Within rev-vdW-DF2, Hf₂ZrSnSe₄S₄ (#12) is found to have an average DOS within approximately ±0.4 eV of the Fermi level of 0.199 states/eV per atom.
SnMo3Se2Te6 (P3m1) was studied in TPSS (remark: doubtful), where its average DOS within approximately ±0.4 eV of the Fermi level equals 0.237 states/eV per atom.
Within PBEsol, Rh5Au4 (I4/mmm) is found to have an average DOS within approximately ±0.4 eV of the Fermi level of 1.525 states/eV per atom and a max. Γ phonon freq. (computed cell) of 206.3 cm^-1.
MgCuO2 (Cmme) was studied in HSE12s, where its average DOS within approximately ±0.4 eV of the Fermi level equals 0.177 states/eV per atom.
YZrAs (#139) was studied in WC, where its average DOS within approximately ±0.4 eV of the Fermi level equals 0.835 states/eV per atom.
Within HSE06, Pt₃Tl (#221) is found to have an average DOS within approximately ±0.4 eV of the Fermi level of 0.593 states/eV per atom and a max. Γ phonon freq. (computed cell) of 168.1 cm^-1.
Within LDA, Al₃N₂Sb (#156) (remark: doubtful) is found to have an average DOS within approximately ±0.4 eV of the Fermi level of 0.200 states/eV per atom.
ZrScRh₁₀ (#12) was studied in LDA (VWN), where its average DOS within approximately ±0.4 eV of the Fermi level equals 1.155 states/eV per atom.
Within PBEsol, Pd₄AuSn (#5) is found to have an average DOS within approximately ±0.4 eV of the Fermi level of 0.540 states/eV per atom, a Voigt–Reuss–Hill shear modulus of 46.03 GPa, an E_VRH of 127.3 GPa, a max. Γ phonon freq. (computed cell) of 194.2 cm^-1, a VRH Poisson's ratio of 0.382 and a polycrystalline longitudinal sound velocity of 4.307 km/s.
Within HSE06, LaPt3Al2 (P6/mmm) is found to have an average DOS within approximately ±0.4 eV of the Fermi level of 0.352 states/eV per atom.
Within PBEsol, TiFe₅ (#65) (remark: doubtful: it relaxed to a cell whose proportions differ from the given one's by over 8%) is found to have an average DOS within approximately ±0.4 eV of the Fermi level of 0.722 states/eV per atom, a spin polarization near the Fermi level of 10.33 % and a largest on-site spin moment of 2.143 μB.
Within r2SCAN+SOC, YAuAgGa (#44) is found to have an average DOS within approximately ±0.4 eV of the Fermi level of 0.336 states/eV per atom.
CuO (#156) was studied in BEEF-vdW, where its average DOS within approximately ±0.4 eV of the Fermi level equals 1.216 states/eV per atom.
In the lab, FeNi3 (phase not stated) shows an ordered moment of 2.91 μB (for Fe). FeNi₃ (#123) was studied in PBEsol (remark: not the ground state), where its average DOS within approximately ±0.4 eV of the Fermi level equals 1.313 states/eV per atom, its spin polarization near the Fermi level equals -7.03 %, its max. Γ phonon freq. (computed cell) equals 291.3 cm^-1 and its largest on-site spin moment equals 2.889 μB.
Within r2SCAN+D3(BJ)-ATM, Ca₈AgPd₃ (#89) is found to have an average DOS within approximately ±0.4 eV of the Fermi level of 0.590 states/eV per atom.
TaVPt2 (Fmmm) was studied in r2SCAN, where its average DOS within approximately ±0.4 eV of the Fermi level equals 0.675 states/eV per atom and its max. Γ phonon freq. (computed cell) equals 256.4 cm^-1.
Ca₈Cd₃Ag (#89) was studied in HSE06, where its average DOS within approximately ±0.4 eV of the Fermi level equals 0.652 states/eV per atom.
ScHf₅ (#189) was studied in HSE06, where its average DOS within approximately ±0.4 eV of the Fermi level equals 0.534 states/eV per atom and its max. Γ phonon freq. (computed cell) equals 219.5 cm^-1.
Within LDA, half-Heusler MgPtSb is found to have an average DOS within approximately ±0.4 eV of the Fermi level of 0.427 states/eV per atom.
ZrMo₅C₆ (#123) was studied in r2SCAN, where its average DOS within approximately ±0.4 eV of the Fermi level equals 0.567 states/eV per atom.
VRh (#10) was studied in r2SCAN, where its average DOS within approximately ±0.4 eV of the Fermi level equals 0.755 states/eV per atom.
Within HSE06, Ta3VWCr (Imm2) is found to have an average DOS within approximately ±0.4 eV of the Fermi level of 0.791 states/eV per atom and an E_mix (ref. Ta₄WCr and V₄WCr, both P4/mmm) of 40.80 meV atom⁻¹.
Within LDA, Ga2AlN2As (P3m1) is found to have an average DOS within approximately ±0.4 eV of the Fermi level of 0.126 states/eV per atom.
Within BLYP, Y₂ScN₂ (#8) is found to have an average DOS within approximately ±0.4 eV of the Fermi level of 0.446 states/eV per atom.
Within PBEsol, Zr₂Ti₃VC₆ (#123) is found to have an average DOS within approximately ±0.4 eV of the Fermi level of 0.291 states/eV per atom, a Voigt–Reuss–Hill shear modulus of 176.1 GPa, an E_VRH of 429.1 GPa, an elastic modulus C11 of 480.4 GPa, an elastic modulus C12 of 155.4 GPa and an elastic modulus C13 of 114.9 GPa.
Within r2SCAN, Ca₂Hf₃ZrIr₄ (#21) is found to have an average DOS within approximately ±0.4 eV of the Fermi level of 0.600 states/eV per atom, a max. Γ phonon freq. (computed cell) of 236.0 cm^-1 and an E_mix (ref. CaHf₂Ir₂ and CaZr₂Ir₂, both I4/mmm) of 0.830 meV atom⁻¹.
Within rVV10, MnPSe₄ (#2) is found to have an average DOS within approximately ±0.4 eV of the Fermi level of 0.351 states/eV per atom, a spin polarization near the Fermi level of -12.67 %, a max. Γ phonon freq. (computed cell) of 337.4 cm^-1 and a largest on-site spin moment of 2.581 μB.
Within HSE06, TiVN2 (C2/m) (remark: doubtful: a missing or small moment may come from starting with too little spin, or none) is found to have an average DOS within approximately ±0.4 eV of the Fermi level of 0.395 states/eV per atom.
Hf₄PdIn (#10) was studied in LDA, where its average DOS within approximately ±0.4 eV of the Fermi level equals 0.802 states/eV per atom.
Ta2NbC2N (Cm) was studied in r2SCAN+rVV10, where its average DOS within approximately ±0.4 eV of the Fermi level equals 0.584 states/eV per atom.
Within optB86b-vdW, MoCo₃ (#221) is found to have an average DOS within approximately ±0.4 eV of the Fermi level of 0.993 states/eV per atom, a spin polarization near the Fermi level of -1.10 % and a largest on-site spin moment of 0.181 μB.
Within LDA+U, RuIrO₄ (#65) is found to have an average DOS within approximately ±0.4 eV of the Fermi level of 0.516 states/eV per atom.